Computed values

* Sn2PtLa6 (P-62m), (10-10) face, La-terminated, with Sn and La beneath: DFT (r2SCAN) tensile surface stress τ averaged over in-plane directions 0.2 N/m
* Ti2Ba3O7 (Fmm2), (250) face, terminated by BaO2 (out of Ti2Ba3O7), with BaTiO2 (out of Ti2Ba3O7), Ba2TiO5 (out of Ti2Ba3O7), Ba2Ti2O5 (out of Ti2Ba3O7) and Ti2Ba3O7 beneath: DFT (r2SCAN) tensile surface stress τ averaged over in-plane directions -0.4 N/m
* Sn8Fe7 (P2/m), (001) face, terminated by a half-occupied layer of Fe, with Sn beneath: DFT (r2SCAN) tensile surface stress τ averaged over in-plane directions 0.6 N/m
* HfTi4Bi4 (I4/m), (310) surface, ending in Bi over Ti, Bi and Ti: DFT (r2SCAN) tensile surface stress τ averaged over in-plane directions 0.3 N/m
* CrBa3N3 (P6_3/m), (10-11) face, Ba-terminated, with Ba and N beneath: DFT (r2SCAN) tensile surface stress τ averaged over in-plane directions 0.0 N/m
* CaGe (Cmcm), (001) face, CaGe-terminated, with CaGe beneath: DFT (r2SCAN) tensile surface stress τ averaged over in-plane directions 1.9 N/m
* Cs3NaPt2(CN)8·3H2O (C2/c), (010) face, terminated by Cs (out of CsH2), with Pt2C8N6, 2 N, 2 H (out of CsH2) and 4 H beneath: r²SCAN+rVV10 tensile surface stress τ averaged over in-plane directions 0.0 N/m
* hcp Ni (P63/mmc), (10-11) surface, ending in Ni over Ni: DFT (r2SCAN) tensile surface stress τ averaged over in-plane directions 1.9 N/m
* YbTlS2 (R-3m), (10-14) face, S-terminated, with TlYb beneath: DFT (r2SCAN) tensile surface stress τ averaged over in-plane directions 0.6 N/m
* YScPt2Ga4 (Amm2), (100) surface, ending in half a plane of YPt over Ga: DFT (r2SCAN) tensile surface stress τ averaged over in-plane directions 1.2 N/m
* Ga3Pd2Ba2 (C2/m), (001) face, Ga-terminated, with Ba beneath: DFT (r2SCAN) tensile surface stress τ averaged over in-plane directions -1.0 N/m
* MoNb15O41 (C2), (10-1) face, O-terminated, with Nb (out of NbO2), O, O (out of NbO), Nb (out of NbO), O, O (out of NbO), O, Nb (out of NbO), O, 2 O (out of NbO2) and Nb beneath: DFT (r2SCAN) tensile surface stress τ averaged over in-plane directions 1.7 N/m
* LaCuMgSe3 (P21/m), (001) surface, ending in Se over MgSe: DFT (r2SCAN) tensile surface stress τ averaged over in-plane directions 2.0 N/m
* double perovskite IrLuBa2O6, (111) face, terminated by a half-occupied layer of Lu, with BaO3 beneath: DFT (r2SCAN) tensile surface stress τ averaged over in-plane directions 0.2 N/m
* Zn2CdMgTe4 (I-42m), (001) face, terminated by a half-occupied layer of Zn, with 2 Te beneath: r²SCAN+rVV10 tensile surface stress τ averaged over in-plane directions -0.1 N/m
* Hf5CN4 (R-3m), (10-110) surface, ending in Hf5CN4 over Hf5CN4: DFT (r2SCAN) tensile surface stress τ averaged over in-plane directions 4.1 N/m
* CaMgNi4 (F-43m), (110) surface, ending in half a plane of Ni over CaMgNi2: DFT (r2SCAN) tensile surface stress τ averaged over in-plane directions 1.2 N/m
* Co8Pd (I4/mmm), (301) surface, ending in Co8Pd over Co8Pd: DFT (r2SCAN) tensile surface stress τ averaged over in-plane directions 2.5 N/m
* PdPb2 (I4/mcm), (211) surface, ending in Pd over Pb: DFT (r2SCAN) tensile surface stress τ averaged over in-plane directions 1.2 N/m
* CuIrNi2Sc4 (R-3m), (10-11) face, terminated by a half-occupied layer of Cu, with Sc beneath: DFT (r2SCAN) tensile surface stress τ averaged over in-plane directions 1.4 N/m
* AlInCaS4 (Cmcm), (110) face, InAl-terminated, with S beneath: DFT (r2SCAN) tensile surface stress τ averaged over in-plane directions 0.4 N/m
* BiSb2Te4 (R-3m), (01-12) face, Te-terminated, with Te and Sb beneath: r²SCAN+rVV10 tensile surface stress τ averaged over in-plane directions 0.3 N/m
* BaBAsS4 (Pnma), (101) surface, ending in S over 2 S: r²SCAN+rVV10 tensile surface stress τ averaged over in-plane directions 0.3 N/m
* GaMgN (P4/nmm), (100) face, terminated by a half-occupied layer of GaMgN, with GaMgN beneath: DFT (r2SCAN) tensile surface stress τ averaged over in-plane directions 0.5 N/m
* CuLa2SbS6 (P2_1/c), (010) face, terminated by 2 S, with La beneath: DFT (r2SCAN) tensile surface stress τ averaged over in-plane directions 0.5 N/m
* MnFe4Si3 (Amm2), (010) surface, ending in 2 Si over 2 Fe: DFT (r2SCAN) tensile surface stress τ averaged over in-plane directions 2.6 N/m
* FeTe2 (iron ditelluride) (Pa-3), (100) face, Te-terminated, with Fe beneath: DFT (r2SCAN) tensile surface stress τ averaged over in-plane directions 0.7 N/m
* Ag5InF8 (C2/m), (001) surface, ending in half a plane of Ag over F: DFT (r2SCAN) tensile surface stress τ averaged over in-plane directions 0.0 N/m
* Ti2HfO (Cmmm), (110) face, terminated by a half-occupied layer of O, with Ti beneath: DFT (r2SCAN) tensile surface stress τ averaged over in-plane directions 1.2 N/m
* TmPdGa2 (Cmcm), (010) surface, ending in Tm over 2 Ga: DFT (r2SCAN) tensile surface stress τ averaged over in-plane directions 0.8 N/m
* wurtz-stannite GaCd2AgS4, (010) face, S-terminated, with Ag beneath: DFT (r2SCAN) tensile surface stress τ averaged over in-plane directions 0.2 N/m
* SrPdPt (Imma), (101) surface, ending in half a plane of Pt over Sr: DFT (r2SCAN) tensile surface stress τ averaged over in-plane directions 2.3 N/m